DFT results

crystal	system	method	remark	result
an isolated pair of neutral Cr and Pt atoms	lowest electronic state found, head-on collision, by centre-of-mass energy	scalar-relativistic ωB97M-V	not checked against measurements	distance of closest approach r0 at E = 300 eV 0.858 Å; distance of closest approach r0 at E = 1000 eV 0.643 Å; distance of closest approach r0 at E = 3000 eV 0.4632 Å
pair of neutral Mn and As atoms in vacuum	lowest-energy state found, zero impact parameter, as a function of c.m. collision energy	scalar-relativistic Hartree-Fock	not checked against measurements	distance of closest approach r0 at E = 1000 eV 0.545 Å; distance of closest approach r0 at E = 3000 eV 0.3844 Å
pair of neutral V and Re atoms in vacuum	lowest-energy state found, zero impact parameter, as a function of c.m. collision energy	scalar-relativistic CCSD(T)	not checked against measurements	distance of closest approach r0 at E = 300 eV 0.837 Å; distance of closest approach r0 at E = 1000 eV 0.629 Å; distance of closest approach r0 at E = 3000 eV 0.452 Å
an isolated pair of neutral Se and I atoms	lowest electronic state found, head-on collision, by centre-of-mass energy	scalar-relativistic ωB97M-V	not checked against measurements	distance of closest approach r0 at E = 1 eV 1.976 Å; distance of closest approach r0 at E = 3 eV 1.888 Å; distance of closest approach r0 at E = 10 eV 1.714 Å; distance of closest approach r0 at E = 30 eV 1.488 Å; distance of closest approach r0 at E = 100 eV 1.191 Å; distance of closest approach r0 at E = 300 eV 0.925 Å
an isolated pair of neutral V and Ir atoms	lowest electronic state found, head-on collision, by centre-of-mass energy	scalar-relativistic r2SCAN	not checked against measurements	distance of closest approach r0 at E = 300 eV 0.847 Å; distance of closest approach r0 at E = 1000 eV 0.636 Å; distance of closest approach r0 at E = 3000 eV 0.4566 Å
pair of neutral Hf and W atoms in vacuum	lowest-energy state found, zero impact parameter, as a function of c.m. collision energy	scalar-relativistic PBE0	not checked against measurements; lacks spin-orbit coupling, which matters here	distance of closest approach r0 at E = 1 eV 1.813 Å; distance of closest approach r0 at E = 3 eV 1.740 Å; distance of closest approach r0 at E = 10 eV 1.594 Å; distance of closest approach r0 at E = 30 eV 1.411 Å; distance of closest approach r0 at E = 100 eV 1.183 Å
an isolated pair of neutral Rh and Sb atoms	lowest electronic state found, head-on collision, by centre-of-mass energy	scalar-relativistic ωB97M-V	not checked against measurements	distance of closest approach r0 at E = 1 eV 1.918 Å; distance of closest approach r0 at E = 3 eV 1.839 Å; distance of closest approach r0 at E = 10 eV 1.680 Å; distance of closest approach r0 at E = 30 eV 1.480 Å; distance of closest approach r0 at E = 100 eV 1.219 Å; distance of closest approach r0 at E = 300 eV 0.965 Å
pair of neutral Al and Ni atoms in vacuum	lowest-energy state found, zero impact parameter, as a function of c.m. collision energy	scalar-relativistic PBE0	not checked against measurements	distance of closest approach r0 at E = 1000 eV 0.4466 Å; distance of closest approach r0 at E = 3000 eV 0.2958 Å
pair of neutral Au and Bi atoms in vacuum	lowest-energy state found, zero impact parameter, as a function of c.m. collision energy	scalar-relativistic ωB97M-V	not checked against measurements	distance of closest approach r0 at E = 300 eV 1.071 Å; distance of closest approach r0 at E = 1000 eV 0.812 Å; distance of closest approach r0 at E = 3000 eV 0.608 Å
an isolated pair of neutral Kr and Te atoms	lowest electronic state found, head-on collision, by centre-of-mass energy	scalar-relativistic CCSD(T)	not checked against measurements	distance of closest approach r0 at E = 1000 eV 0.690 Å; distance of closest approach r0 at E = 3000 eV 0.4836 Å
an isolated pair of neutral Sn and Lu atoms	lowest electronic state found, head-on collision, by centre-of-mass energy	scalar-relativistic LDA	not checked against measurements	distance of closest approach r0 at E = 1 eV 2.069 Å; distance of closest approach r0 at E = 3 eV 1.968 Å; distance of closest approach r0 at E = 10 eV 1.756 Å; distance of closest approach r0 at E = 30 eV 1.513 Å; distance of closest approach r0 at E = 100 eV 1.228 Å; distance of closest approach r0 at E = 300 eV 0.970 Å
isolated neutral Si–Si atom pair	lowest-energy state found, zero impact parameter, as a function of c.m. collision energy	scalar-relativistic Hartree-Fock	not checked against measurements	distance of closest approach r0 at E = 1 eV 1.752 Å; distance of closest approach r0 at E = 3 eV 1.646 Å; distance of closest approach r0 at E = 10 eV 1.430 Å; distance of closest approach r0 at E = 30 eV 1.162 Å; distance of closest approach r0 at E = 100 eV 0.841 Å; distance of closest approach r0 at E = 300 eV 0.608 Å
pair of neutral O and La atoms in vacuum	lowest-energy state found, zero impact parameter, as a function of c.m. collision energy	scalar-relativistic ωB97M-V	not checked against measurements	distance of closest approach r0 at E = 1 eV 1.337 Å; distance of closest approach r0 at E = 3 eV 1.307 Å; distance of closest approach r0 at E = 10 eV 1.228 Å; distance of closest approach r0 at E = 30 eV 1.099 Å; distance of closest approach r0 at E = 100 eV 0.910 Å; distance of closest approach r0 at E = 300 eV 0.699 Å
pair of neutral P and Cl atoms in vacuum	lowest-energy state found, zero impact parameter, as a function of c.m. collision energy	scalar-relativistic r2SCAN	not checked against measurements	distance of closest approach r0 at E = 1000 eV 0.4284 Å; distance of closest approach r0 at E = 3000 eV 0.2632 Å
an isolated pair of neutral Fe and Ga atoms	lowest electronic state found, head-on collision, by centre-of-mass energy	scalar-relativistic MP2	not checked against measurements	distance of closest approach r0 at E = 1 eV 1.913 Å; distance of closest approach r0 at E = 100 eV 0.983 Å; distance of closest approach r0 at E = 300 eV 0.760 Å
pair of neutral Cl and Ca atoms in vacuum	lowest-energy state found, zero impact parameter, as a function of c.m. collision energy	scalar-relativistic PBE0	not checked against measurements	distance of closest approach r0 at E = 1 eV 1.758 Å; distance of closest approach r0 at E = 3 eV 1.686 Å; distance of closest approach r0 at E = 10 eV 1.519 Å; distance of closest approach r0 at E = 30 eV 1.272 Å; distance of closest approach r0 at E = 100 eV 0.960 Å; distance of closest approach r0 at E = 300 eV 0.712 Å